First-principles data

HfZrO4 (hafnium zirconate) (space group P21), Gd(Hf), an ordered alloy | r2SCAN | N_unpaired (excluding 4f, q = +1) 0.0 | N_unpaired (excluding 4f, q = 0) 1 | N_unpaired (excluding 4f, q = -1) 0.0
α-aluminium trifluoride (space group R-3c), Er(Al) | r2SCAN | N_unpaired (excluding 4f, q = +1) 1 | N_unpaired (excluding 4f, q = 0) 0.0
anatase (titanium(IV) oxide), Gd(Ti) | r2SCAN (remark: the spin is unsure) | N_unpaired (excluding 4f, q = +2) 1 | N_unpaired (excluding 4f, q = +1) 0.0 | N_unpaired (excluding 4f, q = -1) 0.0